Calculated properties

- Pd$_6$Cd$_2$B [Fm-3m, #225]: DFT (r2SCAN) rigidity modulus 47 GPa, Young modulus 129 GPa
- Mg$_2$PbSiAs$_4$ [I-4, #82]: hybrid DFT (HSE06) computed bandgap 1.21 eV
- WRh5 [Cmmm]: DFT (r2SCAN) rigidity modulus 160 GPa, Young modulus 406 GPa
- SrPb$_2$(BO$_3$)$_2$ [P-3, #147]: r²SCAN+rVV10 with the gap of HSE06, with independent particles k$_{film}$(365 nm) 0.00, index of refraction of the film at 365 nm 2.00
- spinel magnesium scandium selenide [Fd-3m, #227]: r²SCAN+rVV10 rigidity modulus 23 GPa, Young modulus 61 GPa
- calcium-ferrite-type CaGa$_2$O$_4$ [Pnma, #62]: HSE06, on the structure from r²SCAN ε$_∞$ (HSE06) 3.80
- gamma′-Fe4N [Pm-3m]: DFT (r2SCAN) magnetization M 2.18 μB per atom; vs experiment: saturation moment per atom 1.8 μB (approximate, magnetometer)
- AgAu$_7$ [Fm-3m, #225]: DFT (r2SCAN) ρ 17.65 g/cm3, decomposition energy (negative if stable) 1 meV per atom, E$_{coh}$ 3.38 eV/atom, D(E$_F$) 0.26 per eV per atom